Simulation summary

DFT-r2SCAN predicts that Co substituting for Al at the Σ5 (310)[001] symmetric tilt grain boundary in RuAl with the CsCl structure (replacing Al at the most compressed boundary site, coverage of one solute atom per 0.84 nm²) (remark: not checked against measurements) has a segregation energy relative to a substitutional site in bulk RuAl (negative = favorable segregation) of 0.22 eV.